First-principles data

At the MACE-MPA-0 (machine-learned potential) level, Hf5Ru3 in P4/mmm shows an elastic stiffness c44 of 57.41 GPa, a ν_H of 0.318, a speed of sound (longitudinal, polycrystalline) of 4.405 km/s, a transverse wave speed c_T in a polycrystalline solid of 2.276 km/s and a θ_D^el of 288.4 K.